ZrTi4V2N7 (R3m, No. 160), (0001) plane strained biaxially by +2%; r²SCAN; electronic density of states near the Fermi level (within about 0.4 eV): 0.557 states/eV per atom
FeCl2 (C2/m, No. 12), fixed MnCl2 cell; GGA-PBE (remark: doubtful); electronic density of states near the Fermi level (within about 0.4 eV): 0.943 states/eV per atom